DFT results

r²SCAN predicts that YRhZnSi (P2_12_12_1, orthorhombic) has an atomic volume of 17.2 Å³/atom.

r²SCAN+U predicts that CoGaNbO6 (Pnc2, orthorhombic) has an atomic volume of 10.1 Å³/atom.

r²SCAN+rVV10 gives the Cs2BaSnTe4 (100) surface (I-42m, tetragonal) (remark: perhaps lowered by a distortion) a specific surface energy of 0.27 J/m^2.

r²SCAN+rVV10 gives Sn2RuSe6 (R-3, rhombohedral) a calculated band gap of 0.26 eV.

HSE predicts that La12Cu5Si3BSe12S16 (P1, triclinic) has a calculated band gap of 2.39 eV.

r²SCAN, Reuss's bound at 300 K gives YScAl2O6 (Pmn2_1, orthorhombic) a bulk modulus in the Reuss approximation at room temperature from the r2SCAN meta-GGA of 209.5 GPa.

r²SCAN gives ordered ScSn0.5Ge0.5 (C2/m, monoclinic) a formation energy from the elements of -0.76 eV atom⁻¹.

r²SCAN+rVV10 gives Al2SeF4 (Fmmm, orthorhombic) a formation energy from the elements of -3.08 eV atom⁻¹.

r²SCAN gives YNiRuIrPdZn (Cm, monoclinic) a crystal density of 10.91 g/cc, an E_hull (compound itself excluded from the hull) of 94 meV per atom, a cohesive energy per atom of 5.08 eV atom⁻¹ and a DOS at EF of 0.65 per eV per atom.

r²SCAN+rVV10 predicts that BaAuP (P6_3/mmc, hexagonal) has a K0 of 67 GPa.

r²SCAN gives ZnNbN (Pmm2, orthorhombic) an atomic volume of 12.2 Å³/atom.

HSE gives SrCuZnF7 (P2_1/c, monoclinic) a calculated minimum direct band gap of 3.63 eV and a crystal density of 4.53 g/cc.

r²SCAN+rVV10 predicts that HgGe2Bi2 (P-3m1, trigonal) has a crystal density of 7.80 g/cc, an E_hull (compound itself excluded from the hull) of 203 meV per atom, a cohesive energy per atom of 2.59 eV atom⁻¹ and a DOS at EF of 0.17 per eV per atom.

r²SCAN predicts that HfCrP (Pnma, orthorhombic) has a K0 of 158 GPa.

r²SCAN predicts that Ra2SiO4 (P-3m1, trigonal) (remark: the crystal is unstable) has an energy liberated by reaction with solid H2O of 0.23 eV per molecule.

r²SCAN predicts that V2CuSn (P2_1/m, monoclinic) has a formation energy from the elements of -0.06 eV atom⁻¹.